DFT results

compound & system & method & remark & result \\
\hline
F diffusion along the coincidence interface of Rh(111) with N-terminated WC-type TaN(0001) & matched at 16:13 surface cells, rotated by 13.9°, TaN strained by 1.5% and 1.5% & PBEsol & the same calculation in r2SCAN missed its lab check; an idealized interface & activation energy including any defect formation (along [-101]) 2.52 eV; activation energy including any defect formation (along [1-21]) 2.52 eV \\
Ti substituting for Al at the Σ7 (321)[-111] symmetric tilt grain boundary in CsCl-type NiAl & Γ = 1/0.92 atoms/nm² & PBEsol & not checked against measurements & segregation energy from a substitutional site in bulk NiAl (negative if bound) (most stable site) -0.28 eV \\
first transition state in the aqueous cleavage of the Sn-N bond of SnF3-NHSn(OH)3 (a cluster model of the oxidised surface of a nitride of Sn) by F⁻ & 3 further explicit waters, etchant at 1 mol/L, a path on which the metal first binds the new group; at this point: Sn-F forms & ωB97M-V/SMD//B3LYP-D4 & - & Sn-N Wiberg bond order (bond to the leaving group) 0.57; intrinsic atomic orbital charge on the central Sn 2.05 e; intrinsic atomic orbital charge on the leaving N -0.94 e; Sn-F Wiberg bond order (forming bond) 0.06 \\
amorphous In-Ga-Zn oxide (In:Ga:Zn = 1:3:2) & O atom (neighbours Ga at 1.83 Å (which has 4 O), Ga at 1.83 Å (4 O), Zn at 1.92 Å (4 O)), defect-free, quenched sample 8, 1 eV broadening, energy scale calibrated to ZnO's measured peak & LAK with a full core hole on r2SCAN geometries & such values missed their lab check; a learned potential made the glass & onset of the O K-edge absorption (where the cross-section reaches 0.25 Mb) 532.96 eV; centroid of the O K-edge absorption (over 528 to 548 eV) 538.60 eV; peak energy of the O K-edge absorption (1st of 2 peaks) 536.8 eV; peak energy of the O K-edge absorption (2nd of 2 peaks) 545.2 eV \\